First-principles data

Task: estimate the harmonic transition-state theory on rev-vdW-DF2 result for the reaction (CH3)2NNH2* → N(CH3)2* + NH2* on Rh(111) precovered with 1.9 (MeCp) per nm² (surface cell area 1.57 nm²) (remark: this method missed its lab check on clean surfaces' barriers; may be too fast, as any rise to the separated fragments isn't counted).
Answer: log10 k$_{fwd}$ (s⁻¹) at 200 °C 9.5, log10 k$_{fwd}$ (s⁻¹) at 300 °C 10.0 and log10 k$_{fwd}$ (s⁻¹) at 400 °C 10.4

Q: What does harmonic transition-state theory on RPBE//rev-vdW-DF2 give for the reaction chd* → cyclo[CH2CHCHCHCHCH]* + H* on Ru(0001) precovered with 1.3 PhEt per nm² (1.59 nm² cell, PhEt: ethylbenzene, chd: 1,3-cyclohexadiene) (remark: may be too fast, as any rise to the separated fragments isn't counted)?
A: The log10 k$_{fwd}$ (s⁻¹) at 200 °C is 13.0, the log10 k$_{fwd}$ (s⁻¹) at 300 °C is 13.1 and the log10 k$_{fwd}$ (s⁻¹) at 400 °C is 13.1.

Task: estimate the harmonic transition-state theory on rev-vdW-DF2 result for the ligand dissociation step Ni(cyclo[C(CHCH$_{3}$)CHCHCHCH])(ad) → cyclo[C(CHCH$_{3}$)CHCHCHCH](ad) + Ni(ad) on the Al-terminated (100) facet of NiAl (remark: this method missed its lab check on barriers; the saddle is mainly another motion than the bond's breaking).
Answer: log10 k$_{fwd}$ (s⁻¹) at 200 °C 6.3, log10 k$_{fwd}$ (s⁻¹) at 300 °C 7.4, log10 k$_{fwd}$ (s⁻¹) at 400 °C 8.2 and base-10 logarithm of the per-site reverse rate constant in s⁻¹ at 300 °C and unit coverages 6.8

Task: estimate the harmonic transition-state theory on optB88-vdW//rev-vdW-DF2 result for the reaction Mo(CH2CHCH2)Cp(CO)2* → Mo(CH2CHCH2)Cp(CO)* + CO* on Mo(321) precovered with 6.6 CO per nm² (surface cell area 1.67 nm²) (remark: the same calculation in rev-vdW-DF2 missed its lab check on clean surfaces' barriers; an adsorbate's ring lies on the surface, and has nearly left its metal; the saddle has no imaginary mode on a rigid slab; the saddle is mainly another motion than the bond's breaking; may be too fast, as any rise to the separated fragments isn't counted).
Answer: log10 k$_{fwd}$ (s⁻¹) at 200 °C 10.7, log10 k$_{fwd}$ (s⁻¹) at 300 °C 11.1 and log10 k$_{fwd}$ (s⁻¹) at 400 °C 11.4

Q: What does harmonic transition-state theory on RPBE//rev-vdW-DF2 give for the reaction Ni(EtCp)2* → Ni(cyclo[C(CHCH3)CHCHCHCH])(EtCp)* + H* on Ni/Si-terminated NiSi(111) precovered with 5.2 Cl per nm² (1.54 nm² cell) (remark: the layer rearranges into a higher form than its reference, and a lower one may exist; the search may have missed a lower arrangement of the layer; may be too fast, as any rise to the separated fragments isn't counted; the reactant is unbound in this method, so this means little)?
A: The log10 k$_{fwd}$ (s⁻¹) at 200 °C is 5.5, the log10 k$_{fwd}$ (s⁻¹) at 300 °C is 6.9 and the log10 k$_{fwd}$ (s⁻¹) at 400 °C is 7.9.

Task: estimate the harmonic transition-state theory on RPBE//rev-vdW-DF2 result for the elementary step CHCN* → CH* + CN* on HfN(100) with mixed Hf/N termination (remark: the barrier may be too low, as DFT didn't follow the whole path).
Answer: log10 k$_{fwd}$ (s⁻¹) at 200 °C -13.9, log10 k$_{fwd}$ (s⁻¹) at 300 °C -9.1, log10 k$_{fwd}$ (s⁻¹) at 400 °C -5.8 and base-10 logarithm of the per-site reverse rate constant in s⁻¹ at 300 °C and unit coverages 3.4

Task: estimate the harmonic transition-state theory on rev-vdW-DF2 result for the surface reaction H$_{2}$O* → OH* + H* on the (211) face of iridium at an initial methylcyclopentadienyl (MeCp) coverage of 1.6 nm⁻² (surface cell area 1.82 nm²) (remark: this method missed its lab check on clean surfaces' barriers).
Answer: log10 k$_{fwd}$ (s⁻¹) at 200 °C 8.4, log10 k$_{fwd}$ (s⁻¹) at 300 °C 9.1, log10 k$_{fwd}$ (s⁻¹) at 400 °C 9.6 and base-10 logarithm of the per-site reverse rate constant in s⁻¹ at 300 °C and unit coverages 2.4

Q: What does harmonic transition-state theory on rev-vdW-DF2 give for the reaction TiCpCl3* → TiCpCl2* + Cl* on Al-terminated γ-TiAl(110) precovered with 17.5 Al per nm² (surface cell area 1.37 nm²) (remark: this method missed its lab check on clean surfaces' barriers; an adsorbed state may be short-lived; may be too fast, as any rise to the separated fragments isn't counted)?
A: The log10 k$_{fwd}$ (s⁻¹) at 200 °C is 12.0, the log10 k$_{fwd}$ (s⁻¹) at 300 °C is 12.1 and the log10 k$_{fwd}$ (s⁻¹) at 400 °C is 12.2.

Task: estimate the harmonic transition-state theory on rev-vdW-DF2 result for the decomposition of Al(CH$_{3}$)Cl* to AlCl* + CH$_{3}$* on Al(CH$_{3}$)-covered Al/Rh-terminated RhAl(110) at 5.9 Al(CH$_{3}$)/nm² (surface cell area 1.01 nm²) (remark: this method missed its lab check on clean surfaces' barriers; the layer rearranges into a higher form than its reference, and a lower one may exist; a lower path, on which other bonds change too, may exist; only an estimate, as no saddle converged).
Answer: log10 k$_{fwd}$ (s⁻¹) at 200 °C -24.4, log10 k$_{fwd}$ (s⁻¹) at 300 °C -17.9, log10 k$_{fwd}$ (s⁻¹) at 400 °C -13.3 and base-10 logarithm of the per-site reverse rate constant in s⁻¹ at 300 °C and unit coverages -7.4

Q: What does harmonic transition-state theory on RPBE//rev-vdW-DF2 give for the reaction SiH3N(CH3)2* → N(CH3)2* + SiH3* on Si-terminated PtSi(011) (axes b < a < c) precovered with 3.8 N(CH3)2 per nm² (surface cell area 1.58 nm²) (remark: may be too fast, as any rise to the separated fragments isn't counted; the reactant is unbound in this method, so this means little)?
A: The log10 k$_{fwd}$ (s⁻¹) at 200 °C is 9.8, the log10 k$_{fwd}$ (s⁻¹) at 300 °C is 10.3 and the log10 k$_{fwd}$ (s⁻¹) at 400 °C is 10.7.

Q: What does harmonic transition-state theory on r²SCAN+rVV10//rev-vdW-DF2 give for the elementary step RuO(OH)* → RuO* + OH* on RuAl(110) with mixed Al/Ru termination (remark: the same calculation in rev-vdW-DF2 missed its lab check on barriers; the slab's lower magnetic state isn't used)?
A: The log10 k$_{fwd}$ (s⁻¹) at 200 °C is 7.2, the log10 k$_{fwd}$ (s⁻¹) at 300 °C is 8.2, the log10 k$_{fwd}$ (s⁻¹) at 400 °C is 8.9 and the base-10 logarithm of the per-site reverse rate constant in s⁻¹ at 300 °C and unit coverages is 9.5.

Task: estimate the harmonic transition-state theory on r²SCAN+rVV10//rev-vdW-DF2 result for the reaction Mo(CH3C(CH2)(CH3)N)((CH3)3CN)* → Mo((CH3)3CN)* + CH3C(CH2)(CH3)N* on Mo/Si-terminated tetragonal MoSi2(110) (remark: the same calculation in rev-vdW-DF2 missed its lab check on barriers).
Answer: log10 k$_{fwd}$ (s⁻¹) at 200 °C -2.5, log10 k$_{fwd}$ (s⁻¹) at 300 °C 0.2, log10 k$_{fwd}$ (s⁻¹) at 400 °C 2.1 and base-10 logarithm of the per-site reverse rate constant in s⁻¹ at 300 °C and unit coverages 4.7

Q: What does harmonic transition-state theory on rev-vdW-DF2 give for the reaction RhF6* + H* → RhF5* + HF* on Si-terminated MnP-type RhSi(011) (axes b < a < c) precovered with 12.6 H per nm² (surface cell area 1.58 nm²) (remark: this method missed its lab check on clean surfaces' barriers; it may split as it lands; the layer rearranges into a higher form than its reference, and a lower one may exist; only an estimate, as no saddle converged; may be too fast, as any rise to the separated fragments isn't counted)?
A: The log10 of the forward rate constant in s⁻¹ at 200 °C, per site at unit coverages is -0.9, the log10 of the forward rate constant in s⁻¹ at 300 °C, per site at unit coverages is 1.7 and the log10 of the forward rate constant in s⁻¹ at 400 °C, per site at unit coverages is 3.4.

Q: What does harmonic transition-state theory on rev-vdW-DF2 give for the reaction Al(C2H5)2(hfac)* → Al(C2H5)2* + hfac* on Al/Cu-terminated θ-CuAl2(101) (hfac: hexafluoroacetylacetonate) (remark: this method missed its lab check on barriers; the path may rise further; only an estimate, as no saddle converged)?
A: The log10 k$_{fwd}$ (s⁻¹) at 200 °C is 3.5, the log10 k$_{fwd}$ (s⁻¹) at 300 °C is 5.2, the log10 k$_{fwd}$ (s⁻¹) at 400 °C is 6.4 and the common logarithm of the reaction probability per molecule striking the surface from the gas at 300 °C is -0.1.

Q: What does harmonic transition-state theory on optB88-vdW//rev-vdW-DF2 give for the reaction AlH(N(CH3)2)* → AlH* + N(CH3)2* on Al-terminated Ni2Al3(10-11) (remark: the same calculation in rev-vdW-DF2 missed its lab check on barriers)?
A: The log10 k$_{fwd}$ (s⁻¹) at 200 °C is 6.5, the log10 k$_{fwd}$ (s⁻¹) at 300 °C is 7.7, the log10 k$_{fwd}$ (s⁻¹) at 400 °C is 8.5 and the base-10 logarithm of the per-site reverse rate constant in s⁻¹ at 300 °C and unit coverages is 5.7.

Q: What does harmonic transition-state theory on r²SCAN+rVV10//rev-vdW-DF2 give for the reaction AlI$_{2}$* + CuCl* → AlClI$_{2}$* + Cu* on Al/Cu-terminated η2-CuAl(001) (axes b < c < a) (remark: the same calculation in rev-vdW-DF2 missed its lab check on barriers)?
A: The log10 of the forward rate constant in s⁻¹ at 200 °C, per site at unit coverages is 9.3, the log10 of the forward rate constant in s⁻¹ at 300 °C, per site at unit coverages is 9.9, the log10 of the forward rate constant in s⁻¹ at 400 °C, per site at unit coverages is 10.3 and the base-10 logarithm of the per-site reverse rate constant in s⁻¹ at 300 °C and unit coverages is 12.5.